DFT results

With harmonic transition-state theory on rev-vdW-DF2, we obtain for the reaction Ru(cymene)(chd)* + O* → Ru(chd)* + cyclo[C(CH(CH3)2)CHCHC(CH3)(O)CHCH]* on Ru(10-11) (chd: 1,3-cyclohexadiene, cymene: p-cymene) (remark: this method missed its lab check on barriers; the path may rise further; only an estimate, as no saddle converged) a log10(kf/s⁻¹) at 200 °C, per site at unit coverages of -5.0, a log10(kf/s⁻¹) at 300 °C, per site at unit coverages of -1.8 and a log10(kf/s⁻¹) at 400 °C, per site at unit coverages of 0.4.

Calculations on the transfer of hfac from adsorbed Ir(hfac)(CO) to the Ir(100) surface to leave adsorbed Ir(CO) (hfac: hexafluoroacetylacetonate) with harmonic transition-state theory on rev-vdW-DF2 (remark: this method missed its lab check on barriers; a bond is so stretched that an adsorbate may be little more than its pieces; the barrier may be too low, as DFT didn't follow the whole path) yield a lg(k_fwd/s⁻¹) at 200 °C of 5.4, a lg(k_fwd/s⁻¹) at 300 °C of 6.7 and a lg(k_fwd/s⁻¹) at 400 °C of 7.5.

With harmonic transition-state theory on RPBE//rev-vdW-DF2, we obtain for the reaction Rh(C2H4)2(acac)* → Rh(CH3C(O)CHC(CH2)O)(C2H4)2* + H* on Rh(111) precovered with 11.4 Al per nm² (1.57 nm² cell, acac: acetylacetonate) (remark: the surface itself rearranges; it may split as it lands; the layer has a lower arrangement that the search missed; the barrier may be far too high, as the path may not begin at the reactant's lowest pose; the search may have missed a lower arrangement of the layer; may be too fast, as any rise to the separated fragments isn't counted) a lg(k_fwd/s⁻¹) at 200 °C of -4.4, a lg(k_fwd/s⁻¹) at 300 °C of -1.2 and a lg(k_fwd/s⁻¹) at 400 °C of 1.1.

With harmonic transition-state theory on optB88-vdW//rev-vdW-DF2, we obtain for the reaction Mo(PhEt)2* + O* → Mo(cyclo[C(CHCH3)CHCHCHCHCH])(PhEt)* + OH* on Mo(321) precovered with 7.8 O per nm² (1.67 nm² cell, PhEt: ethylbenzene) (remark: the same calculation in rev-vdW-DF2 missed its lab check on clean surfaces' barriers; a pose with a barely broken bond is lower; an adsorbate's ring lies on the surface, and has nearly left its metal; an adsorbed state may be short-lived; the layer rearranges into a higher form than its reference, and a lower one may exist; the barrier may be far too high, as the path may not begin at the reactant's lowest pose; only an estimate, as no saddle converged; may be too fast, as any rise to the separated fragments isn't counted) a log10(kf/s⁻¹) at 200 °C, per site at unit coverages of -5.7, a log10(kf/s⁻¹) at 300 °C, per site at unit coverages of -2.5 and a log10(kf/s⁻¹) at 400 °C, per site at unit coverages of -0.2.